crystal & space group & functional & r2SCAN band gap without spin-orbit coupling [eV] & measured \\
\hline
C18H11BrCl2N2O & P-1 & r2SCAN meta-GGA & 2.61 & - \\
C$_{3}$H$_{8}$N$_{2}$S$_{2}$ & P2$_{1}$/c & r2SCAN meta-GGA & 3.02 & - \\
C$_{10}$H$_{8}$O$_{4}$ & P$\bar{1}$ & r2SCAN meta-GGA & 2.53 & - \\
C$_{8}$H$_{6}$O$_{4}$ & P2$_{1}$/c & r2SCAN meta-GGA & 2.82 & - \\
AgSeF$_{5}$ & Cc & r2SCAN meta-GGA & 4.03 & - \\
FrYTe$_{2}$ & R$\bar{3}$m & r2SCAN meta-GGA & 1.60 & - \\
RbBiZn2Br8 & R-3 & r2SCAN meta-GGA & 2.99 & - \\
C17H15BrO4 & P-1 & r2SCAN meta-GGA & 3.78 & - \\
C$_{12}$H$_{12}$N$_{2}$O$_{2}$ & P2$_{1}$/c & r2SCAN meta-GGA & 3.61 & - \\
YCuS$_{2}$ & P2/m & r2SCAN meta-GGA & 1.39 & - \\
Ag7Hf6F31 & R-3 & r2SCAN meta-GGA & 3.24 & - \\
In$_{2}$Te$_{2}$S & Imm2 & r2SCAN meta-GGA & 1.49 & - \\
La$_{2}$As$_{4}$O$_{9}$ & P$\bar{1}$ & r2SCAN meta-GGA & 3.87 & - \\
wurtzite beryllium telluride & - & r2SCAN meta-GGA & 2.57 & BeTe (zinc blende, F-43m): band gap = 2.8 eV (300 K, indirect, optical reflection) \\
calcium pyrotantalate & Cmc2$_{1}$ & r2SCAN meta-GGA & 3.58 & - \\
La$_{2}$AsN & P2/c & r2SCAN meta-GGA & 0.58 & - \\
NaLi$_{2}$TlI$_{4}$ & I$\bar{4}$2m & r2SCAN meta-GGA & 3.53 & - \\
BiInMoO$_{6}$ & P$\bar{3}$1c & r2SCAN meta-GGA & 1.01 & - \\
BiGeF$_{5}$ & P1 & r2SCAN meta-GGA & 4.53 & - \\
Ti$_{3}$Ni$_{4}$As$_{4}$ & I$\bar{4}$2m & r2SCAN meta-GGA & 0.90 & - \\
BaSeS & Cccm & r2SCAN meta-GGA & 1.00 & - \\
BaCaNb$_{4}$O$_{12}$ & P4/mmm & r2SCAN meta-GGA & 1.90 & - \\
CsRbTiO3 & C2/c & r2SCAN meta-GGA & 4.21 & - \\
Ti3Pt4Sb4 & I-42m & r2SCAN meta-GGA & 0.90 & - \\